Calculated properties

With r2SCAN+D3(BJ)-ATM, we obtain for Br substituting for Se (site 1 of 8) in Cd7ZnSe8 in Cm (1 in 16) a computed widest gap near the Fermi level of 1.021 eV and a computed gap between filled and empty levels of 0.000 eV.